{"formula": "amorphous SiO2 with 4.1 OH/nm²", "case": "reaction O-H* + Mo(C6H6)2 → O-Mo(C6H6)(C6H6·H)* at a full inhibitor layer of (dimethylamino)trimethylsilane (bound by SiMe3(NMe2) + H* → SiC3H9* + C2H7N; 2.8 per nm²), less one molecule per cell,, 1.45 nm² cell", "xc": "HSE06-D3(BJ)//r²SCAN+rVV10", "remark": "not checked against measurements; one patch of a glass that a learned potential made; the slab has a lower form", "activation barrier (from the adsorbed state) [eV]": 2.38}
{"formula": "silicon (100) surface, 2×1 dimer reconstruction, with one hydrogen atom on each dimer atom", "case": "reaction Si-H* + SiH3(NSi2H6) → Si-NSi2H6* + SiH4, 1.18 nm² cell", "xc": "HSE06-D3(BJ)//r²SCAN+rVV10", "remark": "r2SCAN+rVV10 missed its lab check on barriers; the saddle covers only part of the step", "activation barrier (from the adsorbed state) [eV]": 1.54, "transition-state energy (relative to the separated reactants) [eV]": 0.90}